Simulation summary

## SrYGa3 (Cmcm)
r2SCAN meta-GGA results
mean atoms-in-molecules (AIM) basin volume for Sr: 22.7 Å³
mean atoms-in-molecules (AIM) basin volume for Y: 17.8 Å³
mean atoms-in-molecules (AIM) basin volume for Ga: 27.7 Å³

## Na3Y2ScTe6 (C2/m)
r2SCAN+rVV10 results
mean atoms-in-molecules (AIM) basin volume for Na: 10.0 Å³
mean atoms-in-molecules (AIM) basin volume for Y: 16.3 Å³
mean atoms-in-molecules (AIM) basin volume for Sc: 12.1 Å³
mean atoms-in-molecules (AIM) basin volume for Te: 48.0 Å³

## AgBr2 (C2/m)
r2SCAN+rVV10 results
mean atoms-in-molecules (AIM) basin volume for Ag: 18.3 Å³
mean atoms-in-molecules (AIM) basin volume for Br: 31.7 Å³

## Ti2WSn (P4/mmm)
r2SCAN meta-GGA results
mean atoms-in-molecules (AIM) basin volume for Ti: 10.9 Å³
mean atoms-in-molecules (AIM) basin volume for W: 22.9 Å³
mean atoms-in-molecules (AIM) basin volume for Sn: 24.2 Å³

## CuScTe2 (C2/m)
r2SCAN+rVV10 results
mean atoms-in-molecules (AIM) basin volume for Cu: 15.2 Å³
mean atoms-in-molecules (AIM) basin volume for Sc: 11.8 Å³
mean atoms-in-molecules (AIM) basin volume for Te: 36.5 Å³

## strontium hexaferrite (SrFe12O19)
r2SCAN+U results
mean atoms-in-molecules (AIM) basin volume for Sr: 17.1 Å³
mean atoms-in-molecules (AIM) basin volume for Fe: 7.9 Å³
mean atoms-in-molecules (AIM) basin volume for O: 12.4 Å³

## LaNiAl5 (P4/mmm)
r2SCAN meta-GGA results
mean atoms-in-molecules (AIM) basin volume for La: 21.5 Å³
mean atoms-in-molecules (AIM) basin volume for Ni: 27.6 Å³
mean atoms-in-molecules (AIM) basin volume for Al: 16.1 Å³

## YMnInS3 (Pnma)
r2SCAN meta-GGA results
mean atoms-in-molecules (AIM) basin volume for Y: 14.9 Å³
mean atoms-in-molecules (AIM) basin volume for Mn: 12.5 Å³
mean atoms-in-molecules (AIM) basin volume for In: 25.6 Å³
mean atoms-in-molecules (AIM) basin volume for S: 27.7 Å³

## Ti8VGe2 (C2/m)
r2SCAN meta-GGA results
mean atoms-in-molecules (AIM) basin volume for Ti: 14.3 Å³
mean atoms-in-molecules (AIM) basin volume for V: 20.3 Å³
mean atoms-in-molecules (AIM) basin volume for Ge: 24.3 Å³

## MgCdTe2 (Amm2)
r2SCAN+rVV10 results
mean atoms-in-molecules (AIM) basin volume for Mg: 7.3 Å³
mean atoms-in-molecules (AIM) basin volume for Cd: 24.2 Å³
mean atoms-in-molecules (AIM) basin volume for Te: 52.1 Å³

## Cr2RuIr9 (P4/mmm)
r2SCAN meta-GGA results
mean atoms-in-molecules (AIM) basin volume for Cr: 8.8 Å³
mean atoms-in-molecules (AIM) basin volume for Ru: 12.3 Å³
mean atoms-in-molecules (AIM) basin volume for Ir: 15.2 Å³

## Mg2Zn (I4/mcm)
r2SCAN meta-GGA results
mean atoms-in-molecules (AIM) basin volume for Mg: 11.2 Å³
mean atoms-in-molecules (AIM) basin volume for Zn: 35.9 Å³

## Cd2PtI8 (C2/m)
r2SCAN+rVV10 results
mean atoms-in-molecules (AIM) basin volume for Cd: 21.6 Å³
mean atoms-in-molecules (AIM) basin volume for Pt: 18.9 Å³
mean atoms-in-molecules (AIM) basin volume for I: 44.6 Å³

## CsHI4 (P-1)
r2SCAN+rVV10 results
mean atoms-in-molecules (AIM) basin volume for Cs: 40.6 Å³
mean atoms-in-molecules (AIM) basin volume for H: 7.1 Å³
mean atoms-in-molecules (AIM) basin volume for I: 50.2 Å³

## BaPdNp2S4 (Cmcm)
r2SCAN meta-GGA results
mean atoms-in-molecules (AIM) basin volume for Ba: 26.1 Å³
mean atoms-in-molecules (AIM) basin volume for Pd: 19.8 Å³
mean atoms-in-molecules (AIM) basin volume for Np: 20.9 Å³
mean atoms-in-molecules (AIM) basin volume for S: 27.0 Å³

## Mg5PdAg2 (Pbam)
r2SCAN meta-GGA results
mean atoms-in-molecules (AIM) basin volume for Mg: 7.0 Å³
mean atoms-in-molecules (AIM) basin volume for Pd: 38.1 Å³
mean atoms-in-molecules (AIM) basin volume for Ag: 36.8 Å³

## Ba3BiAs (P21/c)
r2SCAN+rVV10 results
mean atoms-in-molecules (AIM) basin volume for Ba: 32.7 Å³
mean atoms-in-molecules (AIM) basin volume for Bi: 61.7 Å³
mean atoms-in-molecules (AIM) basin volume for As: 47.7 Å³

## Ba3Ir2O7 (I4/mmm)
r2SCAN meta-GGA results
mean atoms-in-molecules (AIM) basin volume for Ba: 21.9 Å³
mean atoms-in-molecules (AIM) basin volume for Ir: 11.8 Å³
mean atoms-in-molecules (AIM) basin volume for O: 12.0 Å³

## Y3GaSn2 (Pnma)
r2SCAN meta-GGA results
mean atoms-in-molecules (AIM) basin volume for Y: 18.7 Å³
mean atoms-in-molecules (AIM) basin volume for Ga: 25.6 Å³
mean atoms-in-molecules (AIM) basin volume for Sn: 38.6 Å³

## cubic KAlO2
r2SCAN meta-GGA results
mean atoms-in-molecules (AIM) basin volume for K: 21.4 Å³
mean atoms-in-molecules (AIM) basin volume for Al: 3.3 Å³
mean atoms-in-molecules (AIM) basin volume for O: 19.4 Å³

## SrAu6Al3 (P1)
r2SCAN meta-GGA results
mean atoms-in-molecules (AIM) basin volume for Sr: 18.3 Å³
mean atoms-in-molecules (AIM) basin volume for Au: 26.8 Å³
mean atoms-in-molecules (AIM) basin volume for Al: 7.8 Å³

## C12H6N2S3 (P-1)
r2SCAN+rVV10 results
mean atoms-in-molecules (AIM) basin volume for C: 10.0 Å³
mean atoms-in-molecules (AIM) basin volume for H: 6.5 Å³
mean atoms-in-molecules (AIM) basin volume for N: 15.7 Å³
mean atoms-in-molecules (AIM) basin volume for S: 26.3 Å³

## Y8GeSe4S3 (R-3m)
r2SCAN meta-GGA results
mean atoms-in-molecules (AIM) basin volume for Y: 15.8 Å³
mean atoms-in-molecules (AIM) basin volume for Ge: 32.7 Å³
mean atoms-in-molecules (AIM) basin volume for Se: 31.8 Å³
mean atoms-in-molecules (AIM) basin volume for S: 27.7 Å³

## LaSmNBr3 (C2/m)
r2SCAN+rVV10 results
mean atoms-in-molecules (AIM) basin volume for La: 21.0 Å³
mean atoms-in-molecules (AIM) basin volume for Sm: 17.9 Å³
mean atoms-in-molecules (AIM) basin volume for N: 18.2 Å³
mean atoms-in-molecules (AIM) basin volume for Br: 35.9 Å³

## LaRh2Bi (R-3m)
r2SCAN meta-GGA results
mean atoms-in-molecules (AIM) basin volume for La: 21.8 Å³
mean atoms-in-molecules (AIM) basin volume for Rh: 21.3 Å³
mean atoms-in-molecules (AIM) basin volume for Bi: 25.2 Å³

## CrNi14Ge (P4/mmm)
r2SCAN meta-GGA results
mean atoms-in-molecules (AIM) basin volume for Cr: 9.7 Å³
mean atoms-in-molecules (AIM) basin volume for Ni: 10.8 Å³
mean atoms-in-molecules (AIM) basin volume for Ge: 12.4 Å³

## CeZn2Al2 (I4/mmm)
r2SCAN meta-GGA results
mean atoms-in-molecules (AIM) basin volume for Ce: 22.1 Å³
mean atoms-in-molecules (AIM) basin volume for Zn: 22.4 Å³
mean atoms-in-molecules (AIM) basin volume for Al: 14.6 Å³

## Sc4MgPdGa2 (R-3m)
r2SCAN meta-GGA results
mean atoms-in-molecules (AIM) basin volume for Sc: 12.6 Å³
mean atoms-in-molecules (AIM) basin volume for Mg: 8.9 Å³
mean atoms-in-molecules (AIM) basin volume for Pd: 27.9 Å³
mean atoms-in-molecules (AIM) basin volume for Ga: 33.7 Å³

## Ni2BeSi2 (P-3m1)
r2SCAN meta-GGA results
mean atoms-in-molecules (AIM) basin volume for Ni: 14.2 Å³
mean atoms-in-molecules (AIM) basin volume for Be: 2.2 Å³
mean atoms-in-molecules (AIM) basin volume for Si: 12.7 Å³

## Be4TeO7 (F-43m)
r2SCAN meta-GGA results
mean atoms-in-molecules (AIM) basin volume for Be: 1.4 Å³
mean atoms-in-molecules (AIM) basin volume for Te: 8.1 Å³
mean atoms-in-molecules (AIM) basin volume for O: 13.4 Å³

## K2TiTeSe2 (Cmcm)
r2SCAN+rVV10 results
mean atoms-in-molecules (AIM) basin volume for K: 22.6 Å³
mean atoms-in-molecules (AIM) basin volume for Ti: 10.8 Å³
mean atoms-in-molecules (AIM) basin volume for Te: 55.9 Å³
mean atoms-in-molecules (AIM) basin volume for Se: 36.4 Å³

## Y4Ga2Te (I-42d)
r2SCAN meta-GGA results
mean atoms-in-molecules (AIM) basin volume for Y: 18.2 Å³
mean atoms-in-molecules (AIM) basin volume for Ga: 36.3 Å³
mean atoms-in-molecules (AIM) basin volume for Te: 39.1 Å³